DFT results

Calculations on the gas-phase reaction Ru(cymene) + Si(NH2)4 → RuH(NHSi(NH2)3)(cymene) (second reactant: a molecular model of an amino group; surface modeled: silicon nitride; cymene: p-cymene) with PW6B95-D3(BJ)//ωB97X-D3(BJ) (ωB97X-V for some structures) (remark: not checked against measurements; the new group bends back onto the metal, which a surface may not allow) yield a 298 K reaction enthalpy of -201.6 kJ mol⁻¹. Calculations on the gas-phase ligand-exchange reaction CuI + Si2H6 → CuH + SiH3SiH2I with CCSD(T)//ωB97X-D3(BJ) (remark: not checked against measurements) yield a 298 K reaction enthalpy of 82.6 kJ mol⁻¹. Calculations on the gas-phase reaction VF4 + NH3 → VF3(NH2) + HF with CCSD(T)//PBE0-D3(BJ) (remark: not checked against measurements) yield a ΔH_298K for the reaction of 30.2 kJ mol⁻¹. With PBE0-D3(BJ), we obtain for the gas-phase reaction Zn(OEt)2 + H2O → Zn(OH)(OEt) + EtOH (remark: not checked against measurements) a ΔH_298K for the reaction of -1.5 kJ mol⁻¹ and a molar reaction entropy Δ_rS_m at 298 K and 1 bar of 29 J/(mol K). With ωB97M-V//ωB97X-D3(BJ), we obtain for the gas-phase reaction HfI4 + cyclo[CH2SiH2CH2SiH2] → Hf(CH2SiH2CH2SiH2I)I3 (second reactant: a molecular model of a carbosilane ring of two Si; surface modeled: a low-k organosilicate) (remark: not checked against measurements; the new group bends back onto the metal, which a surface may not allow; the bond is only partly broken in the product) a 298 K reaction enthalpy of -20.1 kJ mol⁻¹, a Gibbs free energy of reaction at 100 °C and 1 bar of 39.5 kJ mol⁻¹, a Gibbs free energy of reaction at 200 °C and 1 bar of 56.2 kJ mol⁻¹, a Gibbs free energy of reaction at 300 °C and 1 bar of 72.7 kJ mol⁻¹ and a Gibbs free energy of reaction at 400 °C and 1 bar of 89.1 kJ mol⁻¹. With PW6B95-D3(BJ)//ωB97X-D3(BJ), we obtain for the gas-phase ligand-exchange reaction SiH3N(CH3)2 + AlCl3 → SiH2ClN(CH3)2 + AlHCl2 (remark: not checked against measurements) a 298 K reaction enthalpy of 31.1 kJ mol⁻¹. Calculations on the gas-phase reaction Al(CH3)BrCl → AlCl + CH3Br with RPBE//PBE0-D3(BJ) (remark: not checked against measurements) yield a ΔH_298K of reaction of 250.8 kJ mol⁻¹. With PW6B95-D3(BJ)//ωB97X-D3(BJ), we obtain for the gas-phase silylation Nb((CH3)3CN)(N(CH3)2)3 + SiH4 → Nb((CH3)3CN)(N(CH3)2)2(SiH3) + HN(CH3)2 (remark: not checked against measurements) a 298 K reaction enthalpy of 68.8 kJ mol⁻¹. With PBE0-D3(BJ), we obtain for the gas-phase reaction SnCl4 + H2O → SnCl3(OH) + HCl (remark: not checked against measurements) a ΔH_298K for the reaction of 58.7 kJ mol⁻¹ and a molar reaction entropy Δ_rS_m at 298 K and 1 bar of 28 J/(mol K). Calculations on the gas-phase reaction Al(CH3CH(CH3)O)(N(CH3)2)2 → Al(CH3CH(CH3)O)(N(CH3)2) + N(CH3)2 with r²SCAN+rVV10//PBE0-D3(BJ) (remark: not checked against measurements) yield a ΔH_298K of reaction of 349.7 kJ mol⁻¹. With CCSD(T)//PBE0-D3(BJ), we obtain for the gas-phase reaction WOCl4 + NH3 → WOCl3(NH2) + HCl (remark: not checked against measurements) a ΔH_298K for the reaction of 16.5 kJ mol⁻¹. Calculations on the gas-phase protolysis Co(acac)2 + HCl → Co(acac)Cl + Hacac (Hacac: acetylacetone (enol), acac: acetylacetonate) with PW6B95-D3(BJ)//ωB97X-D3(BJ) (remark: the same calculation in ωB97M-V missed its lab check on transition metals' reaction enthalpies) yield a 298 K reaction enthalpy of 34.6 kJ mol⁻¹. Calculations on the gas-phase reaction Al(EtCp)I2 → Al(EtCp)I + I with r²SCAN-D4//PBE0-D3(BJ) (remark: not checked against measurements) yield a ΔH_298K of reaction of 299.7 kJ mol⁻¹. Calculations on the gas-phase reaction HfBr4 + H2S → HfBr3(SH) + HBr with ωB97M(2)//PBE0-D3(BJ) (remark: not checked against measurements) yield a ΔH_298K for the reaction of 67.5 kJ mol⁻¹. Calculations on the gas-phase reaction iPr-dad → CH3CH(CH3)NCHCHNCHCH3 + CH3 (iPr-dad: 1,4-diisopropyl-1,4-diazabutadiene) with optB88-vdW//PBE0-D3(BJ) yield a ΔH_298K of reaction of 267.7 kJ mol⁻¹. Calculations on the gas-phase ligand exchange InF3 + AlCl3 → InClF2 + AlCl2F with ωB97M-V//ωB97X-D3(BJ) (remark: not checked against measurements) yield a 298 K reaction enthalpy of -84.6 kJ mol⁻¹, a Gibbs free energy of reaction at 100 °C and 1 bar of -90.5 kJ mol⁻¹, a Gibbs free energy of reaction at 200 °C and 1 bar of -92.0 kJ mol⁻¹, a Gibbs free energy of reaction at 300 °C and 1 bar of -93.6 kJ mol⁻¹ and a Gibbs free energy of reaction at 400 °C and 1 bar of -95.1 kJ mol⁻¹. With PW6B95-D3(BJ)//ωB97X-D3(BJ), we obtain for the gas-phase formation of Sn(SiH3)Cl3 and HCl from SnCl4 and SiH4 by silylation (remark: not checked against measurements) a 298 K reaction enthalpy of 29.3 kJ mol⁻¹. With ωB97M-V//ωB97X-D3(BJ), we obtain for the gas-phase reaction Mo(MeCp)(CO)2(NO) + Si(OH)(NH2)3 → Mo(OSi(NH2)3)(CO)2(NO) + MeCpH (second reactant: a molecular model of a silanol on nitride; surface modeled: silicon nitride; MeCpH: 1-methylcyclopentadiene) (remark: not checked against measurements; the new group bends back onto the metal, which a surface may not allow) a 298 K reaction enthalpy of 85.1 kJ mol⁻¹, a Gibbs free energy of reaction at 100 °C and 1 bar of 86.8 kJ mol⁻¹, a Gibbs free energy of reaction at 200 °C and 1 bar of 87.9 kJ mol⁻¹, a Gibbs free energy of reaction at 300 °C and 1 bar of 89.2 kJ mol⁻¹ and a Gibbs free energy of reaction at 400 °C and 1 bar of 90.7 kJ mol⁻¹. Calculations on the gas-phase reaction Sn(OEt)2 → SnH(OEt) + MeCHO with PBE0-D3(BJ) (remark: not checked against measurements) yield a ΔH_298K for the reaction of 153.9 kJ mol⁻¹ and a molar reaction entropy Δ_rS_m at 298 K and 1 bar of 173 J/(mol K). With PBE0-D3(BJ), we obtain for the gas-phase reaction GeCl4 + HF → GeFCl3 + HCl a ΔH_298K for the reaction of 11.2 kJ mol⁻¹ and a molar reaction entropy Δ_rS_m at 298 K and 1 bar of 14 J/(mol K). With PBE0-D3(BJ), we obtain for the gas-phase reaction Al(CH3CH(CH3)O)(CH3)2 → Al(CH3)2 + CH3CH(CH3)O (remark: not checked against measurements) a ΔH_298K of reaction of 463.9 kJ mol⁻¹ and a ΔrS at 298 K, 1 bar of 170 J/(mol K). With CCSD(T)//PBE0-D3(BJ), we obtain for the gas-phase reaction IrHF5 → IrF4 + HF (remark: not checked against measurements) a ΔH_298K for the reaction of -211.0 kJ mol⁻¹. Calculations on the gas-phase reaction CH3CHCHC(CH3)O → CH3CHCHCO + CH3 with ωB97M(2)//PBE0-D3(BJ) yield a ΔH_298K of reaction of 360.6 kJ mol⁻¹. Calculations on the gas-phase protolysis Pt(CH3)2(cod) + HCl → Pt(CH3)(cod)Cl + CH4 (cod: 1,5-cyclooctadiene) with ωB97M-V//ωB97X-D3(BJ) (remark: this method missed its lab check on transition metals' reaction enthalpies) yield a 298 K reaction enthalpy of -121.7 kJ mol⁻¹, a Gibbs free energy of reaction at 100 °C and 1 bar of -121.3 kJ mol⁻¹, a Gibbs free energy of reaction at 200 °C and 1 bar of -120.9 kJ mol⁻¹, a Gibbs free energy of reaction at 300 °C and 1 bar of -120.1 kJ mol⁻¹ and a Gibbs free energy of reaction at 400 °C and 1 bar of -119.2 kJ mol⁻¹. Calculations on the gas-phase reaction Al(Me-amd)Cl2 → Al(CH3NC(CH3)NCH2)Cl2 + H (Me-amd: N,N'-dimethylacetamidinate) with r²SCAN+rVV10//PBE0-D3(BJ) (remark: not checked against measurements) yield a ΔH_298K of reaction of 347.6 kJ mol⁻¹. Calculations on the gas-phase reaction InMe2(StBu) → InMe2(SH) + Me2C=CH2 with ωB97M-V//PBE0-D3(BJ) (remark: not checked against measurements) yield a ΔH_298K for the reaction of 64.8 kJ mol⁻¹, a reaction Gibbs free energy at 298 K and 1 bar of 9 kJ mol⁻¹, a reaction Gibbs free energy at 500 K and 1 bar of -31 kJ mol⁻¹ and a reaction Gibbs free energy at 700 K and 1 bar of -70 kJ mol⁻¹. With CCSD(T)//PBE0-D3(BJ), we obtain for the gas-phase reaction SnEtCl3 → SnHCl3 + C2H4 (remark: not checked against measurements) a ΔH_298K for the reaction of 132.3 kJ mol⁻¹. Calculations on the gas-phase reaction S(OiPr)2 → S(OH)(OiPr) + propene with CCSD(T)//PBE0-D3(BJ) (remark: not checked against measurements) yield a ΔH_298K for the reaction of 75.6 kJ mol⁻¹. With CCSD(T)//PBE0-D3(BJ), we obtain for the gas-phase reaction GaMe3 + HF → GaMe2F + CH4 a ΔH_298K for the reaction of -119.4 kJ mol⁻¹. Calculations on the gas-phase ligand-exchange reaction MoF5 + BH3 → MoHF4 + BH2F with CCSD(T)//ωB97X-D3(BJ) (remark: not checked against measurements) yield a 298 K reaction enthalpy of -64.9 kJ mol⁻¹. With ωB97M(2)//PBE0-D3(BJ), we obtain for the gas-phase reaction ZrCpCl3 → ZrCpCl2 + Cl (remark: not checked against measurements) a ΔH_298K of reaction of 459.0 kJ mol⁻¹. With ωB97M(2)//PBE0-D3(BJ), we obtain for the gas-phase reaction InI3 + NH3 → InI2(NH2) + HI (remark: not checked against measurements) a ΔH_298K for the reaction of 125.1 kJ mol⁻¹.